First-principles data

Within r²SCAN-D4/SMD//B3LYP-D4 with no outer waters and a literature proton hydration energy, the aqueous equilibrium [Pb(C6H5O2)(H2O)2]⁺ ⇌ [Pb(C6H4O2)(H2O)2] + H⁺ (ligand, in any protonation state: catecholate) (remark: the same calculation in ωB97M-V/SMD missed its lab check; the method's mean absolute error on like measurements is 4.0 log units) is found to have a pKa value at 25 °C of 3.1. the reaction [ScCl₂(H₂O)₅]⁺ ⇌ [ScCl₂(OH)(H₂O)₃] + H₂O + H⁺ in aqueous solution was studied in LC-ωPBE-D3(BJ)/SMD//B3LYP-D4 with no outer waters and a literature proton hydration energy (remark: the same calculation in ωB97M-V/SMD missed its lab check; the method's mean absolute error on like measurements is 4.1 log units), where its pKa value at 25 °C equals 0.6. the aqueous equilibrium [B(H2PO4)(OH)2] ⇌ [B(HPO4)(OH)2]⁻ + H⁺ (ligand, in any protonation state: phosphate) was studied in PBE0-D3(BJ)/SMD//B3LYP-D4 with no outer waters and a literature proton hydration energy (remark: the same calculation in ωB97M-V/SMD missed its lab check; the method's mean absolute error on like measurements is 4.1 log units), where its pKa value at 25 °C equals 0.2. Within r²SCAN-D4/SMD//B3LYP-D4 with no outer waters and a literature proton hydration energy, the aqueous-phase deprotonation [In(C₃H₄N₂)₂(H₂O)₄]³⁺ → [In(C₃H₄N₂)₂(OH)(H₂O)₃]²⁺ + H⁺ (ligand, in any protonation state: pyrazole) (remark: the same calculation in ωB97M-V/SMD missed its lab check; the method's mean absolute error on like measurements is 4.0 log units) is found to have a pKa value at 25 °C of -0.2. Within r²SCAN-D4/SMD//B3LYP-D4 with no outer waters and a literature proton hydration energy, the aqueous equilibrium [Fe(C6H4O2)(H2O)4] ⇌ [Fe(C6H4O2)(OH)(H2O)2]⁻ + H2O + H⁺ (ligand, in any protonation state: catecholate) (remark: the same calculation in ωB97M-V/SMD missed its lab check; the method's mean absolute error on like measurements is 4.0 log units) is found to have a pKa value at 25 °C of 11.1. the aqueous equilibrium [Fe(C5H7O2)(H2O)4]⁺ ⇌ [Fe(C5H7O2)(OH)(H2O)3] + H⁺ (ligand, in any protonation state: acetylacetonate) was studied in PBE0-D3(BJ)/SMD//B3LYP-D4 with 12 explicit outer waters (remark: the same calculation in ωB97M-V/SMD missed its lab check; the method's mean absolute error on like measurements is 2.2 log units), where its pKa value at 25 °C equals 7.9. the acid ionization [Ta(C₃H₂O₄)(C₃H₃O₄)(OH)₂(H₂O)](aq) ⇌ H⁺(aq) + [Ta(C₃H₂O₄)(C₃H₃O₄)(OH)₃]⁻(aq) (ligand, in any protonation state: malonate) was studied in PBE0-D3(BJ)/SMD//B3LYP-D4 with no outer waters and a literature proton hydration energy (remark: the same calculation in ωB97M-V/SMD missed its lab check; the method's mean absolute error on like measurements is 4.1 log units), where its pKa value at 25 °C equals -4.4. Within PBE0-D3(BJ)/SMD//B3LYP-D4 with no outer waters and a literature proton hydration energy, H⁺ release from [Hg(NH₂OH)(H₂O)₅]²⁺ yielding [Hg(NH₂OH)(OH)(H₂O)₂]⁺ + 2 H₂O in water (ligand, in any protonation state: hydroxylamine) (remark: the same calculation in ωB97M-V/SMD missed its lab check; the method's mean absolute error on like measurements is 4.1 log units) is found to have a pKa value at 25 °C of -2.1. Within ωB97M-V/SMD//B3LYP-D4 with no outer waters and a literature proton hydration energy, the reaction [Sn(C₆H₅O₇)(H₂O)]⁻(aq) ⇌ [Sn(C₆H₄O₇)(H₂O)]²⁻(aq) + H⁺(aq) (ligand, in any protonation state: citrate) (remark: this method missed its lab check; the method's mean absolute error on like measurements is 4.1 log units) is found to have a pKa value at 25 °C of 6.3 and a ΔrG° at 25 °C of 35.7 kJ mol⁻¹. Within LC-ωPBE-D3(BJ)/SMD//B3LYP-D4 with no outer waters and a literature proton hydration energy, the aqueous equilibrium [Ta(H3SiO4)2(OH)3(H2O)] ⇌ [Ta(H3SiO4)2(OH)4]⁻ + H⁺ (ligand, in any protonation state: silicate) (remark: the same calculation in ωB97M-V/SMD missed its lab check; the method's mean absolute error on like measurements is 4.1 log units) is found to have a pKa value at 25 °C of 3.9. the reaction [Ru(NO₃)₂(H₂O)₄]⁺(aq) ⇌ [Ru(NO₃)₂(OH)(H₂O)₃](aq) + H⁺(aq) (ligand, in any protonation state: nitrate) was studied in LC-ωPBE-D3(BJ)/SMD//B3LYP-D4 with no outer waters and a literature proton hydration energy (remark: the same calculation in ωB97M-V/SMD missed its lab check; the method's mean absolute error on like measurements is 4.1 log units), where its pKa value at 25 °C equals -0.4. the reaction [Sc(C₆H₆O₇)(H₂O)₄]⁺(aq) ⇌ [Sc(C₆H₅O₇)(H₂O)₄](aq) + H⁺(aq) (ligand, in any protonation state: citrate) was studied in LC-ωPBE-D3(BJ)/SMD//B3LYP-D4 with no outer waters and a literature proton hydration energy (remark: the same calculation in ωB97M-V/SMD missed its lab check; the method's mean absolute error on like measurements is 4.1 log units), where its pKa value at 25 °C equals 2.4. the aqueous equilibrium [RhCl(H2O)5]²⁺ ⇌ [RhCl(OH)(H2O)4]⁺ + H⁺ was studied in r²SCAN-D4/SMD//B3LYP-D4 with 12 explicit outer waters (remark: the same calculation in ωB97M-V/SMD missed its lab check; the method's mean absolute error on like measurements is 2.6 log units), where its pKa value at 25 °C equals -0.8. the aqueous equilibrium [Mg(C2H5O7P2)(H2O)4]⁻ ⇌ [Mg(C2H4O7P2)(H2O)4]²⁻ + H⁺ (ligand, in any protonation state: 1-hydroxyethane-1,1-diphosphonate) was studied in ωB97M-V/SMD//B3LYP-D4 with no outer waters and a literature proton hydration energy (remark: this method missed its lab check; the method's mean absolute error on like measurements is 4.1 log units), where its pKa value at 25 °C equals 9.4 and its ΔrG° at 25 °C equals 53.8 kJ mol⁻¹. Within ωB97M-V/SMD//B3LYP-D4 with 12 explicit outer waters, the reaction [Fe(CH₂N₅)(H₂O)₅]⁺(aq) ⇌ [Fe(CH₂N₅)(OH)(H₂O)₄](aq) + H⁺(aq) (ligand, in any protonation state: 5-aminotetrazolate) (remark: this method missed its lab check; the method's mean absolute error on like measurements is 1.6 log units) is found to have a pKa value at 25 °C of 8.1 and a ΔrG° at 25 °C of 46.1 kJ mol⁻¹. Within ωB97M-V/C-PCM//B3LYP-D4 with no outer waters and a literature proton hydration energy, the aqueous equilibrium [Y(C2O4)(H2O)7]⁺ ⇌ [Y(C2O4)(OH)(H2O)5] + H2O + H⁺ (ligand, in any protonation state: oxalate) (remark: the same calculation in ωB97M-V/SMD missed its lab check) is found to have a pKa value at 25 °C of 4.5. the aqueous equilibrium [MoO2(HPO4)(OH)(H2O)2]⁻ ⇌ [MoO3(HPO4)]²⁻ + 2 H2O + H⁺ (ligand, in any protonation state: phosphate) was studied in r²SCAN-D4/SMD//B3LYP-D4 with no outer waters and a literature proton hydration energy (remark: the same calculation in ωB97M-V/SMD missed its lab check; the method's mean absolute error on like measurements is 4.0 log units), where its pKa value at 25 °C equals 3.5. the aqueous equilibrium [Ca(NH2OH)(H2O)7]²⁺ ⇌ [Ca(NH2OH)(OH)(H2O)6]⁺ + H⁺ (ligand, in any protonation state: hydroxylamine) was studied in PBE0-D3(BJ)/SMD//B3LYP-D4 with no outer waters and a literature proton hydration energy (remark: the same calculation in ωB97M-V/SMD missed its lab check; the method's mean absolute error on like measurements is 4.1 log units), where its pKa value at 25 °C equals 12.6. Within ωB97M-V/SMD//B3LYP-D4 with no outer waters and a literature proton hydration energy, the loss of H⁺ from [La(C₂H₄NO₂)(H₂O)₈]²⁺ to form [La(C₂H₄NO₂)(OH)(H₂O)₇]⁺ in aqueous solution (ligand, in any protonation state: glycinate) (remark: this method missed its lab check; the method's mean absolute error on like measurements is 4.1 log units) is found to have a pKa value at 25 °C of 11.6 and a ΔrG° at 25 °C of 66.4 kJ mol⁻¹. the acid ionization [Ge(C₂O₄)₂(H₂O)₂](aq) ⇌ H⁺(aq) + [Ge(C₂O₄)₂(OH)(H₂O)]⁻(aq) (ligand, in any protonation state: oxalate) was studied in ωB97M-V/C-PCM//B3LYP-D4 with no outer waters and a literature proton hydration energy (remark: the same calculation in ωB97M-V/SMD missed its lab check), where its pKa value at 25 °C equals -13.7. Within ωB97M-V/SMD//B3LYP-D4 with 12 explicit outer waters, the acid ionization [Cd(C₂O₄)(H₂O)₄](aq) ⇌ H⁺(aq) + [Cd(C₂O₄)(OH)(H₂O)₃]⁻(aq) (ligand, in any protonation state: oxalate) (remark: this method missed its lab check; the method's mean absolute error on like measurements is 1.6 log units) is found to have a pKa value at 25 °C of 10.2 and a ΔrG° at 25 °C of 58.5 kJ mol⁻¹. the reaction [Ru(CH₂N₅)(H₂O)₅]⁺(aq) ⇌ [Ru(CH₂N₅)(OH)(H₂O)₄](aq) + H⁺(aq) (ligand, in any protonation state: 5-aminotetrazolate) was studied in ωB97M-V/SMD//B3LYP-D4 with no outer waters and a literature proton hydration energy (remark: this method missed its lab check; the method's mean absolute error on like measurements is 4.1 log units), where its pKa value at 25 °C equals 10.3 and its ΔrG° at 25 °C equals 58.8 kJ mol⁻¹. the formation of [Ba(C₂H₅O₇P₂)(H₂O)₆]⁻ from aqueous [Ba(C₂H₆O₇P₂)(H₂O)₇] with release of H₂O and H⁺ (ligand, in any protonation state: 1-hydroxyethane-1,1-diphosphonate) was studied in r²SCAN-D4/SMD//B3LYP-D4 with no outer waters and a literature proton hydration energy (remark: the same calculation in ωB97M-V/SMD missed its lab check; the method's mean absolute error on like measurements is 4.0 log units), where its pKa value at 25 °C equals 9.0. Within ωB97M-V/SMD//B3LYP-D4 with no outer waters and a literature proton hydration energy, the aqueous equilibrium [Ce(C6H5O7)(H2O)5]⁺ ⇌ [Ce(C6H5O7)(OH)(H2O)4] + H⁺ (ligand, in any protonation state: citrate) (remark: this method missed its lab check; the method's mean absolute error on like measurements is 4.1 log units) is found to have a pKa value at 25 °C of 1.2 and a ΔrG° at 25 °C of 7.1 kJ mol⁻¹.